Computed values

Within r2SCAN meta-GGA, hexagonal LaGa2 in P6/mmm, no. 191 (using the YGa2 cell parameters) is found to have a mean density of states in a window of roughly ±0.2 eV centred on EF of 0.521 states/eV per atom and a mean carrier speed at the Fermi energy of 4.713 10⁵ m/s.